1. Ag5MgSr (I-4m2): PET-MAD-S 1.6 (machine-learned potential) enthalpy of formation -0.20 eV per atom